PBEsol gives the (11-20) surface of SnGe4S4Te [R3m] (3.9 Å film) a conduction band minimum below the vacuum level of 3.88 eV.
r2SCAN predicts that Li4SeO5 (001) [C2/c] (3.9 Å thick film) has a valence band maximum below the vacuum level of 5.64 eV.
r2SCAN+rVV10 predicts that Ga5P2AsSb2 [Imm2] has a formation enthalpy of -0.31 eV per atom.
HSE06+D3(BJ) predicts that GaIn2TeSe2 [P3m1] has a theoretical max. energy gap near EF of 0.799 eV and a theoretical energy gap between occupied and unoccupied states of 0.799 eV.
PBEsol predicts that ZnNa2SiSe4 (100) [I-4] (6.7 Å thick film) has a mean NN distance of 2.447 Å, a film thickness t from the outermost nuclear positions of 5.755 Å and a shortest interatomic distance d_min of 2.206 Å.
HSE06 gives CuCo3 (11-20) [R-3m] (7.4 Å thick film) (remark: doubtful: the cells may be in different spin or electronic states, so their differences needn't come from the stated change) a work function Φ of 4.36 eV.
HISS predicts that Cu3Mg2P (10-10) [P6_3/mmc] (12.9 Å thick film) (remark: doubtful: it includes the strain energy of another functional's geometry) has a surface energy γ of 1.03 J/m2.
LDA gives Mg5Si3 [Fmmm] a density of states within about 0.4 eV of the Fermi energy of 0.346 states/eV per atom.
r2SCAN gives the Tl_In defect in AlInLa [Pnma] (25% Tl doping) a cell length a of 7.641 Å, a lattice constant b of 4.650 Å, a c of 8.875 Å, an average distance from the impurity site to the 4 nearest atoms of 2.923 Å and a relative change in volume per atom of 0.352 %.
HSE12s predicts that the (100) surface of Ti2TaNi2Al5 [P4/mbm] (17.2 Å film) has a work function Φ of 4.06 eV.
PBEsol gives Al3AgCu2Y3 [P-6] a formation enthalpy of -0.47 eV per atom.
PBEsol gives the Ir_Cu defect in triclinic copper(II) tungstate (1 out of 4) (remark: not the ground state) a density of states within about 0.4 eV of the Fermi energy of 0.410 states/eV per atom, a DOS spin polarization near EF of -50.07 %, a total magnetization of the cell of 1.997 μB and a maximum local spin moment of 0.452 μB.
BLYP gives RhCaN (110) [P4/mmm] (7.5 Å thick film) a theoretical band-gap energy of 0.00 eV.
MACE-MPA-0 (machine-learned potential) predicts that PdRhSc2 [P4/mmm] has an atomic volume of 17.4 Å^3/atom.
PBEsol predicts that IrWHf2O8 [Cmm2] has a density of states within about 0.4 eV of the Fermi energy of 0.179 states/eV per atom, a polycrystalline shear modulus in the Voigt-Reuss-Hill approximation of 93.78 GPa, a Young's modulus (Voigt–Reuss–Hill average) of 249.6 GPa, a Poisson's ratio νH in the Hill approximation of 0.331, a speed of sound (longitudinal, polycrystalline) of 6.039 km s⁻¹ and a polycrystalline transverse sound velocity of 3.038 km s⁻¹.
EAM (force field) predicts that face-centered cubic gold has a bulk modulus B of 146 GPa. As measured, Au (Fm-3m) has a bulk modulus of 173.2 GPa (298 K, isothermal).